- ZnGeH6 (Imma): revPBE+D3 (remark: doubtful: it includes the strain energy of another functional's geometry) energy of formation 0.35 eV per atom